First-principles data

* VNi3 on BeTe(001): r2SCAN meta-GGA interfacial energy γ 1.46 J/m2
* GaP(001) covered by Sn: r2SCAN meta-GGA interfacial energy γ 0.54 J/m2
* Ge(111) covered by TaB$_{2}$: r2SCAN meta-GGA interfacial energy γ 1.24 J/m2
* InAlAs$_{2}$(001) covered by CaAl$_{2}$: r2SCAN meta-GGA interfacial energy γ -0.54 J/m2
* AlN(0001) covered by ScRu: r2SCAN meta-GGA interfacial energy γ 1.45 J/m2
* ZnSe(110) covered by TiAl: r2SCAN meta-GGA interfacial energy γ 0.15 J/m2
* ZnO(10$\bar{1}$0) covered by TiAl$_{3}$: r2SCAN meta-GGA interfacial energy γ -1.22 J/m2
* Si(111) covered by CoSi, with S segregation: r2SCAN meta-GGA interfacial energy γ 1.34 J/m2
* TaNi2Ga on AlGaSb2(110): r2SCAN meta-GGA interfacial energy γ 0.73 J/m2
* ScNiGa2 on diamond(001): r2SCAN meta-GGA interfacial energy γ 3.76 J/m2
* InGaP$_{2}$(110) covered by ZrN: r2SCAN meta-GGA interfacial energy γ 1.43 J/m2
* HfNi2Ga on O-terminated diamond(001): r2SCAN meta-GGA interfacial energy γ -3.66 J/m2